Q: What does DFT (r2SCAN) give for Sr3Ga3Ge2TaO14 (space group P321) (+3% biaxial strain in the (0001) plane)?
A: The average volume per atom is 14 Å3/atom.

Q: What does DFT (r2SCAN) give for B5N2Sb3 (space group Cm)?
A: The formation enthalpy is 0.6 eV per atom.

Q: What does DFT (PBEsol) give for Sc3In2N5 (space group Immm) (+3% equibiaxial strain in (100))?
A: The average volume per atom is 12 Å3/atom.

Q: What does LDA (VWN) give for GdSn3 (space group P4/mmm)?
A: The theoretical energy gap is 0.0 eV.

Q: What does DFT (PBEsol) give for K2SnBr6 (space group I4/m) (cell parameters taken from K2GeBr6)?
A: The median energy of optical excitations is 6.880 eV.

Task: estimate the optB88-vdW result for HgSn3TeSe3 (space group Amm2) (on the lattice of PbSn3TeSe3).
Answer: electronic density of states near the Fermi level (within about 0.2 eV) 0.292 states/eV per atom

Q: What does DFT (r2SCAN) give for VIr (space group P4/mmm) (cell parameters taken from VCu)?
A: The Debye temperature from elastic constants is 431.9 K.

Q: What does vdW-DF-C09 give for CaTaO2 (space group C2/m)?
A: The average volume per atom is 12 Å3/atom.